r2SCAN+rVV10//rev-vdW-DF2 gives SiH$_{2}$N(C(CH$_{3}$)(NCH$_{3}$))(CH$_{3}$) on a (0001)-oriented Ru surface (remark: the same calculation in rev-vdW-DF2 missed its lab check; some starts fell apart, so it may be short-lived) a formation energy (against CH4(g), NH3(g), SiH4(g) and H2(g)) of 0.65 eV.
DD-PBE0 predicts that low-density amorphous InGaZnO$_{4}$ (5.53 g/cm³) with one O atom replaced by F (at an O site originally bonded to In at 2.13 Å, In at 2.16 Å, In at 2.22 Å, In at 2.34 Å, Fermi level at the conduction band minimum, against ½F2 and ½O2) (remark: a learned potential made the glass; not checked against measurements; one site in one model) has a formation energy (charge +1) of -0.22 eV.
optB88-vdW//rev-vdW-DF2 gives Rh(C$_{2}$H$_{4}$) on the (211) surface of rhodium (remark: the same calculation in rev-vdW-DF2 missed its lab check) a formation energy (against Rh(s), CH4(g) and H2(g)) of 1.14 eV.
RPBE//rev-vdW-DF2 predicts that CHCCCCH on the (110) surface of molybdenum (remark: the same calculation in rev-vdW-DF2 missed its lab check) has a formation energy (against CH4(g) and H2(g)) of 6.18 eV.